ScPdGa [P-6m2] by DFT (PBEsol) -> density 7.240 g/cm³, mean distance to the nearest neighbour 2.659 Å, lattice constant a 4.353 Å, lattice constant c 3.090 Å, shortest distance from Pd to another atom 2.513 Å
YAgCuCd [F-43m] by r2SCAN meta-GGA -> density 7.917 g/cm³, mean distance to the nearest neighbour 2.939 Å, lattice constant a 6.788 Å, mean distance from the Cd site to its 8 nearest neighbours 2.939 Å
Cu2ZnGeTe4 [C2] by r2SCAN meta-GGA -> density 5.920 g/cm³, mean distance to the nearest neighbour 2.579 Å; vs experimental value: Cu2ZnGeTe4 (stannite, I-42m): density = 6.067 g/cm³ (300 K, X-ray)
LiK2F6 [P-62m] by r2SCAN meta-GGA -> density 2.671 g/cm³, mean distance to the nearest neighbour 2.197 Å, lattice constant a 6.507 Å, lattice constant c 3.377 Å, mean distance from the K site to its 6 nearest neighbours 2.691 Å
Ni6FeIr [P-3m1] by r2SCAN meta-GGA -> density 11.05 g/cm³, mean distance to the nearest neighbour 2.487 Å, lattice constant a 5.041 Å, lattice constant c 8.197 Å, mean distance from the Ni site to its 12 nearest neighbours 2.516 Å
Fr2KI3 [P-3m1], P3m1-type order, 33% pairs of dissimilar atoms by HSE06 hybrid DFT -> density 4.223 g/cm³, mean distance to the nearest neighbour 3.801 Å, lattice constant a 5.404 Å, lattice constant c 26.93 Å
AlGa4NAs4 [R3m] by r2SCAN meta-GGA -> density 5.105 g/cm³, mean distance to the nearest neighbour 2.293 Å, lattice constant a 3.843 Å, lattice constant c 47.26 Å, mean distance from the Al site to its 3 nearest neighbours 2.263 Å
Rb2MnI4 [I4/mmm] by DFT (PBEsol) (remark: not the ground state) -> density 4.207 g/cm³, mean distance to the nearest neighbour 3.068 Å, lattice constant a 5.685 Å, lattice constant c 17.92 Å, mean distance from the I site to its first shell of neighbours 2.845 Å
alpha-cristobalite SiO2 [P4_12_12] by DFT (PBEsol) -> density 2.224 g/cm³, mean distance to the nearest neighbour 1.620 Å, lattice constant a 5.049 Å, lattice constant c 7.041 Å, shortest distance from Si to another atom 1.620 Å; vs experimental value: density = 2.3 g/cm³ (cristobalite, tetragonal), a = 4.971, c = 6.928 Å (α-cristobalite)
Pd6PbSb [P4/mmm] by r2SCAN meta-GGA -> density 12.09 g/cm³, mean distance to the nearest neighbour 2.841 Å, lattice constant a 5.743 Å, lattice constant c 4.029 Å, mean distance from the Pb site to its 12 nearest neighbours 2.880 Å
Mg2PdAl [P4/mmm] by DFT (PBEsol) -> density 4.513 g/cm³, mean distance to the nearest neighbour 2.863 Å, lattice constant a 4.049 Å, lattice constant c 4.084 Å, mean distance from the Mg site to its 12 nearest neighbours 2.872 Å
Cd2Sn2S3Se [R-3m] by r2SCAN meta-GGA -> density 5.738 g/cm³, mean distance to the nearest neighbour 2.824 Å, lattice constant a 4.027 Å, lattice constant c 39.41 Å, mean distance from the Cd site to its 6 nearest neighbours 2.773 Å
C6H2B2Cl2Se4 [P-1], at 2 GPa by HSE06+D3 -> density 2.952 g/cm³, mean distance to the nearest neighbour 1.521 Å, mean distance from the Se site to its 2 nearest neighbours 1.898 Å
C13H10N4Se5 [C2] by r2SCAN+D3(BJ) (remark: doubtful: the cells may differ in a second way, such as a distortion that only some of them made, so their differences needn't come from the stated change) -> density 2.567 g/cm³, mean distance to the nearest neighbour 1.267 Å, lattice constant a 18.63 Å, lattice constant b 5.969 Å, lattice constant c 7.504 Å, β of the conventional cell 106.9 °
GdRu2GeC [Cmcm] by DFT (PBEsol) -> density 9.572 g/cm³, mean distance to the nearest neighbour 2.145 Å, lattice constant a 3.871 Å, lattice constant b 11.02 Å, lattice constant c 7.221 Å, mean distance from the Gd site to its 4 nearest neighbours 2.698 Å
AlPSnS [P3m1] by HSE06+D3 -> density 3.501 g/cm³, mean distance to the nearest neighbour 2.420 Å, lattice constant a 3.763 Å, lattice constant c 8.072 Å, mean distance from the Sn site to its 4 nearest neighbours 2.532 Å
ordered ReSe1.5Te0.5 [P3m1] by r2SCAN+rVV10 -> density 9.287 g/cm³, mean distance to the nearest neighbour 2.544 Å, lattice constant a 3.437 Å, lattice constant c 12.88 Å, mean distance from the Re site to its 6 nearest neighbours 2.561 Å
LuAgSe2 [P-42_1m] by DFT (PBEsol) -> density 8.123 g/cm³, mean distance to the nearest neighbour 2.689 Å, lattice constant a 6.548 Å, lattice constant c 4.203 Å, mean distance from the Lu site to its 6 nearest neighbours 2.807 Å; vs experimental value: LuAgSe2 (orthorhombic, AgErSe2 type, P212121): density = 7.64 g/cm³ (X-ray density)
Sc2PtGa [P4/mmm] by r2SCAN meta-GGA -> density 8.070 g/cm³, mean distance to the nearest neighbour 2.860 Å, lattice constant a 3.358 Å, lattice constant c 6.472 Å, mean distance from the Pt site to its 8 nearest neighbours 2.846 Å
Ga3In4As4Sb3 [R3m] by r2SCAN meta-GGA -> density 5.519 g/cm³, mean distance to the nearest neighbour 2.567 Å, lattice constant a 4.329 Å, lattice constant c 74.17 Å, mean distance from the In site to its 4 nearest neighbours 2.685 Å
Na3Ca3Sb2Bi [P-62m] by DFT (PBEsol) -> density 4.124 g/cm³, mean distance to the nearest neighbour 3.156 Å, lattice constant a 7.975 Å, lattice constant c 4.691 Å, mean distance from the Ca site to its 15 nearest neighbours 3.690 Å
LiIn3As2S2 [P-4m2] by DFT (PBEsol) -> density 4.671 g/cm³, mean distance to the nearest neighbour 2.518 Å, lattice constant a 4.187 Å, lattice constant c 11.47 Å, mean distance from the Li site to its 4 nearest neighbours 2.433 Å
ordered Li0.5Na0.5TaS3 [Amm2] by r2SCAN meta-GGA -> density 3.211 g/cm³, mean distance to the nearest neighbour 2.341 Å, lattice constant a 7.788 Å, lattice constant b 7.109 Å, lattice constant c 10.91 Å, mean distance from the S site to its first shell of neighbours 2.411 Å
BaMgZnBi2 [Cmc2_1] by r2SCAN meta-GGA -> density 6.880 g/cm³, mean distance to the nearest neighbour 2.978 Å, lattice constant a 4.556 Å, lattice constant b 18.98 Å, lattice constant c 7.199 Å, mean distance from the Mg site to its 7 nearest neighbours 3.197 Å
ordered Mo0.5W0.5S1.5Se0.5 [R3m] by rev-vdW-DF2 -> density 6.804 g/cm³, mean distance to the nearest neighbour 2.436 Å, lattice constant a 3.203 Å, lattice constant c 37.48 Å, mean distance from the Mo site to its 6 nearest neighbours 2.468 Å
Mg2Al [P2_1/m] by r2SCAN meta-GGA -> density 2.055 g/cm³, mean distance to the nearest neighbour 2.885 Å, lattice constant a 5.079 Å, lattice constant b 3.084 Å, lattice constant c 7.965 Å, β of the conventional cell 101.7 °
SrMg2Hg6 [Immm] by r2SCAN meta-GGA -> density 9.916 g/cm³, mean distance to the nearest neighbour 2.928 Å, lattice constant a 3.873 Å, lattice constant b 8.317 Å, lattice constant c 13.93 Å, mean distance from the Hg site to its first shell of neighbours 3.023 Å
Sr2LiAuP2 [Pmm2] by r2SCAN meta-GGA -> density 5.337 g/cm³, mean distance to the nearest neighbour 2.730 Å, lattice constant a 4.288 Å, lattice constant b 4.308 Å, lattice constant c 14.86 Å, mean distance from the Au site to its 3 nearest neighbours 2.507 Å
Co3Si2 [P4/mmm] by r2SCAN meta-GGA -> density 7.335 g/cm³, mean distance to the nearest neighbour 2.357 Å, lattice constant a 2.741 Å, lattice constant c 14.04 Å, mean distance from the Si site to its 8 nearest neighbours 2.370 Å
ordered KAlS1.5Te0.5 [C2] by HSE06 hybrid DFT -> density 2.609 g/cm³, mean distance to the nearest neighbour 2.507 Å, lattice constant a 11.24 Å, lattice constant b 6.868 Å, lattice constant c 7.175 Å, β of the conventional cell 125.1 °
Rb2BaZn2S4 [P1] by r2SCAN meta-GGA -> density 3.603 g/cm³, mean distance to the nearest neighbour 2.616 Å, lattice constant a 8.196 Å, lattice constant b 8.650 Å, lattice constant c 8.704 Å
CaAl2 [R-3m] by r2SCAN meta-GGA -> density 2.095 g/cm³, mean distance to the nearest neighbour 2.888 Å, lattice constant a 3.595 Å, lattice constant c 19.97 Å, mean distance from the Al site to its 7 nearest neighbours 3.057 Å; vs experimental value: CaAl2 (Fd-3m): density = 2.405 g/cm³ (X-ray density)